[rev-vdW-DF2] H2 adsorbed on Ru(0001) precovered with 7.9 O per nm², 1.02 nm² cell (remark: this method missed its lab check on clean surfaces; it may split as it lands): change in adsorption energy relative to the clean surface (positive = weaker binding) = 0.19 eV
[optB88-vdW//rev-vdW-DF2] MoO2F2 on Mo(110) with 10.7 preadsorbed H atoms per nm², simulation cell of 1.12 nm² in the surface plane (remark: the same calculation in rev-vdW-DF2 missed its lab check on clean surfaces; it may split as it lands): change in adsorption energy relative to the clean surface (positive = weaker binding) = 0.53 eV